- ZnCuNb (Cmcm): hybrid DFT (HSE06) calculated band-gap energy 0.00 eV
- Co4S3OCl4 (P3m1): hybrid DFT (HSE06) calculated band-gap energy 2.40 eV
- AlIr₂MnY (I4̄m2): r²SCAN+rVV10 (remark: not the ground state) calculated band-gap energy 0.00 eV
- VTa₅C₆ (P3̄m1): HSEsol calculated band-gap energy 0.00 eV
- Ta2CB (P-3m1): hybrid DFT (HSE06) calculated band-gap energy 0.00 eV
- LaTa2Ir2 (Fmmm): HISS calculated band-gap energy 0.00 eV
- NiGaLa₂O₆ (R3̄): HISS (remark: doubtful: the run may have ended in a false, metastable or unconverged electronic or spin state) calculated band-gap energy 0.00 eV
- Sr4HfGe3O12 (P-1): DFT (r2SCAN) calculated band-gap energy 2.93 eV
- ZnCdMg₂Se₄ (P4̄m2): r²SCAN+D3(BJ) calculated band-gap energy 2.20 eV
- Ag₂BaSiS₄ (I4̄2m): DSH calculated band-gap energy 2.67 eV [measured: band gap = 2.2 eV (tetragonal)]
- TiSn₂Se₄Te₂ (C2/m), at 4.5 GPa: HISS calculated band-gap energy 0.00 eV
- CuCd2As2O8 (P-1): PBEsol+DMFT calculated band-gap energy 3.53 eV
- RbCs₃C₄N₄ (Fmm2): DFT (PBEsol) calculated band-gap energy 4.79 eV
- CuLiNaPS₄ (I4̄), (001) plane strained biaxially by -0.8%: DFT (PBEsol) calculated band-gap energy 1.94 eV
- β-nickel diarsenide: DFT (LDA) calculated band-gap energy 0.00 eV [measured: band gap = 0.05 eV (β, rammelsbergite, marcasite type, ceramic, approximate thermal gap from 400-500 K data, sintered sample, resistivity versus temperature)]
- HgNO2 (P21/c), at 3 GPa: DD-RSH-CAM+SOC calculated band-gap energy 3.28 eV
- O (Cmcm): rVV10 calculated band-gap energy 0.92 eV
- Be4Te3S (Pm): r²SCANh calculated band-gap energy 2.39 eV
- AuCs₂Cl (Cmcm): HSE12s calculated band-gap energy 0.77 eV
- cesium bisulfide (P2₁/m), with the lattice vectors of CsHSe: r²SCAN0 calculated band-gap energy 4.98 eV
- CaAsH (P2₁/m), with the lattice vectors of SrAsH: PBEsol0+SOC calculated band-gap energy 1.90 eV
- tin monocarbide (Imm2): DFT (LDA) calculated band-gap energy 0.00 eV
- PdSr₂H₄ (I4/mmm): r²SCAN0 calculated band-gap energy 2.21 eV
- Cd2Si2P3Sb (C2): hybrid DFT (HSE06) calculated band-gap energy 1.49 eV
- zinc monoselenide (P3m1), (0001) plane strained biaxially by +1%: hybrid DFT (HSE06) calculated band-gap energy 2.36 eV [measured: unstrained ZnSe (phase not stated): band gap = 2.7 eV (300 K, direct; zincblende and wurtzite not distinguished)]
- ReCrNb₁₀ (I4/mmm): WC calculated band-gap energy 0.00 eV
- geikielite (MgTiO3) (R-3), +1% biaxial strain in the (11-20) plane: BEEF-vdW calculated band-gap energy 3.47 eV [measured: unstrained MgTiO3 (geikielite, R-3): band gap = 3.7 eV]
- CaRbCsBrI₃ (Imm2), with the lattice vectors of CsRbCaClI₃: hybrid DFT (HSE06) calculated band-gap energy 4.95 eV
- 2H-barium nickel trioxide (P6₃/mmc), (0001) plane strained biaxially by +2%: rev-vdW-DF2 calculated band-gap energy 1.21 eV
- YMgLa2 (Fm-3m), on the lattice of CaMgLa2: DFT (PBEsol) calculated band-gap energy 0.00 eV
- PtV (P2₁/m), with the lattice vectors of VNi: DFT (PBEsol) calculated band-gap energy 0.00 eV
- bcc vanadium metal, -1.5% axial strain in the [111] direction: BLYP calculated band-gap energy 0.00 eV [measured: unstrained V (Im-3m): band gap = 0 eV (a metal, no gap)]